{"formula": "Ru(cod)(CO)3 adsorbed on Ru(0001) precovered with 7.5 NH per nm²", "case": "1.59 nm² cell, cod: 1,5-cyclooctadiene", "xc": "r2SCAN+rVV10//rev-vdW-DF2", "remark": "the same calculation in rev-vdW-DF2 missed its lab check on clean surfaces; it may split as it lands; a ligand is bound by another atom than usual; the layer has a lower arrangement that the search missed", "ΔΔE_ads vs. clean surface (positive = weaker binding) [eV]": 0.89}
{"formula": "La2O3(0001) (hexagonal, hydroxylated, 10.0 OH/nm²)", "case": "C atom (in C6H17HfN2O; bonded to 3 H and N; one of 2 alike) of the adsorbed product of the step O-Hf(NEtMe)3* + H2O → O-Hf(NEtMe)2(OH)* + HNEtMe (earlier: Hf(NEtMe)4 binds at O-H and loses NEtMe as HNEtMe), surface coverage 0.83 nm⁻²", "xc": "r2SCAN ΔSCF on r2SCAN+rVV10 geometries", "remark": "its lab check passed, but had no case like this; one of several forms of this termination; the surface is metastable, as it has a lower form; the product may have lower forms; a little less sure, as it converged slowly", "BE(C 1s) relative to E_vac of the surface prior to adsorption (single-line experimental calibration) [eV]": 289.29}
{"formula": "silyl-transfer reaction VCl4 + SiH4 → V(SiH3)Cl3 + HCl in the gas phase", "xc": "r2SCAN-D4//ωB97X-D3(BJ)", "remark": "not checked against measurements", "ΔHr(T = 298 K) [kJ/mol]": 125.4}
{"formula": "aqueous-phase reaction of H2O with SiH(SiH3)2-SiH3 (Si cluster model) that breaks the Si-Si bond", "case": "microsolvated by 2 additional waters, in pure water, direct adduct-free channel", "xc": "LC-ωPBE-D3(BJ)/SMD//B3LYP-D4", "remark": "this method missed its lab check", "Gibbs energy change ΔG for forming the prereaction complex from the separated reactants at 25 °C [kJ/mol]": 22.6, "ΔG(TS) relative to separated reactants (Si–O formation, Si–Si scission, H transfer, 25 °C) [kJ/mol]": 166.1, "relative free energy of the product complex (PC) at 25 °C, with the sum of the isolated reactants set to zero [kJ/mol]": -19.9}
{"formula": "α-Al2O3(0001) hydroxylated to 15.3 bridging OH/nm²", "case": "reaction O-H* + (O)2SiH(NMe2)* → (O)3SiH* + HNMe2 (later ligand exchange; following O-H* + SiH(NMe2)3 → O-SiH(NMe2)2* + HNMe2 and then O-H* + O-SiH(NMe2)2* → (O)2SiH(NMe2)* + HNMe2; the grafted Si is bonded to two O of the surface), in-plane supercell area of 1.37 nm²", "xc": "transition-state theory on r2SCAN+rVV10", "remark": "this method missed its lab check on barriers; a higher saddle may lie on the way", "lg(k/s⁻¹) for passage through the transition state at 100 °C": 1.6, "lg(k/s⁻¹) for passage through the transition state at 200 °C": 3.9, "lg(k/s⁻¹) for passage through the transition state at 300 °C": 5.4, "lg(k/s⁻¹) for passage through the transition state at 400 °C": 6.4}
{"formula": "a free-standing (-111) film of 6 cation layers cut from monoclinic (P21/c) ZrO2", "case": "with 2 H2O taken up on each face, doped with 2 N for O and 1 O vacancy per 44 Å² cell, dopants in the outermost cation layer", "xc": "r2SCAN+rVV10", "remark": "not checked against measurements; sensitive to the arrangement of H", "ΔE_vac(doped) − ΔE_vac(undoped) with ΔE_vac taken as dopant-side face minus far face [eV]": -0.83}
{"formula": "alpha-quartz silica", "sg": "#154", "case": "V_O–C_Si pair, total spin moment of 0 μB in the -2 charge state and 1 μB in the -3 charge state, with a metastable structure in the -2 charge state", "xc": "r2SCAN meta-GGA", "remark": "it has rearranged away from the named sites; an unsure charge correction; from an extrapolated curve; such values missed their lab check", "structural relaxation energy of the q = -3 state from the atomic positions of the q = -2 state [eV]": 3.48}
{"formula": "baddeleyite-type hafnium oxide", "case": "Li_i–Ti_Hf pair, M_tot = 0 μ_B at q = +1, M_tot = 1 μ_B at q = 0", "xc": "DD-r2SCAN", "remark": "such values missed their lab check", "0 K emission peak width (FWHM) for capture of a CBM electron by the +1 charge state [eV]": 0.57}
{"formula": "aqueous oxidation of the Si-Si bond of SiF3-SiF3 (a cluster model of silicon) by peracetic acid", "case": "3 additional explicit water molecules, 1 M etchant, stepwise oxidation", "xc": "LC-ωPBE-D3(BJ)/SMD//B3LYP-D4", "remark": "this method missed its lab check", "Gibbs energy of the fourth intermediate relative to the separated reactants (with the bond whole, 25 °C) [kJ/mol]": -11.7, "Gibbs energy of the fifth transition state relative to the separated reactants (2 Si-O bonds form, Si-Si breaks and O-O breaks, 25 °C) [kJ/mol]": 18.9, "relative free energy of the product complex (PC) at 25 °C, with the sum of the isolated reactants set to zero [kJ/mol]": -590.4}
{"formula": "parallel-stacked heterobilayer of MgBr2 on GaSe sliding from the AbbA BcA to the AbbA CaB configuration", "case": "stacking listed bottom to top, anions in uppercase, layers strained to a common in-plane lattice constant", "xc": "r2SCAN+rVV10", "remark": "not checked against measurements; the shear stress is rough", "peak interlayer shear stress (out of AbbA BcA stacking) [MPa]": 223}
{"formula": "pristine AlAs(110)", "case": "reaction H2Se(g) → SeH* + H* (dissociative adsorption; SeH goes to the Al atom and H to the As atom) at two bonded surface atoms (bare Al and bare As), in-plane supercell area of 1.36 nm²", "xc": "r2SCAN+rVV10", "TS bond length of the new Se-Al bond [Å]": 2.47, "TS bond length of the new H-As bond [Å]": 1.74, "TS bond length of the scissile Se-H bond [Å]": 1.93, "TS imaginary frequency (lower bound) [cm⁻¹]": 682}
{"formula": "amorphous oxide of In and Ga in the atomic ratio 1:5", "case": "O atom (neighbours Ga at 1.88 Å (which has 5 O), Ga at 1.89 Å (5 O), Ga at 1.98 Å (4 O); 2.93 Å from the defect) at an O vacancy (charge 0; the missing O was bonded to 3 Ga; nearest metals Ga at 1.4 Å, Ga at 1.7 Å, Ga at 2.8 Å, Ga at 3.1 Å and Ga at 3.3 Å)", "xc": "r2SCAN with a full core hole", "remark": "such values missed their lab check; a learned potential made the glass; includes a lasting rearrangement of the glass", "shift in the O K-edge absorption threshold with respect to the same atom without the defect [eV]": -0.77, "shift of the intensity-weighted mean energy of the O K-edge absorption vs. the same atom with the defect absent [eV]": 0.10}
{"formula": "amorphous In-Ga-Zn oxide (In:Ga:Zn = 2:1:3)", "case": "O atom (bonded to 1 In and 3 Zn; 3.56 Å from the defect) at an O vacancy (charge 0; the missing O was bonded to 1 In, 1 Ga and 2 Zn; nearest metals Zn at 1.6 Å, Zn at 1.6 Å, In at 2.0 Å, Ga at 2.3 Å and Zn at 3.3 Å)", "xc": "HSE06 on r2SCAN geometries", "remark": "such values missed their lab check; a learned potential made the glass", "¹⁷O QCC (C_Q) [MHz]": -3.28}
{"formula": "zinc blende Si0.5Ge0.5", "sg": "#216", "case": "Mn_i, an ordered alloy, charge +1, spin 2, about C3v symmetry, nucleus: Si with 4 Ge at 2.39 to 2.40 Å, 4.61 Å from the atom with the most spin, mean of 6 alike", "xc": "r2SCAN on HSE06 geometries", "net spin within the atom's Voronoi cell [electrons]": 0.004}
{"formula": "Mo(110) surface with a 1/2 ML (2×1) oxygen overlayer in threefold sites", "case": "N atom (in C3H8N; bonded to 2 C, and to 2 Mo of the surface) of reacted Hf(NEtMe)4 (split into C9H24HfN3 (on Mo and O) and C3H8N (on Mo)), surface coverage 0.55 nm⁻²", "xc": "PBEsol ΔSCF on r2SCAN+rVV10 geometries", "remark": "its lab check passed, but had no case like this; other products may be lower", "N 1s core-level binding energy (CLBE, Fermi-level reference, aligned to one measured peak) [eV]": 398.33}
{"formula": "tetragonal copper dialuminide (CuAl2)", "sg": "#140", "case": "Y_Al", "xc": "r2SCAN meta-GGA", "magnetic moment on the Y atom [Bohr magnetons]": 0, "defect relaxation volume [Å^3]": 15.2, "d_min(Y-Cu) [Å]": 2.87, "d_min(Y-Al) [Å]": 2.92}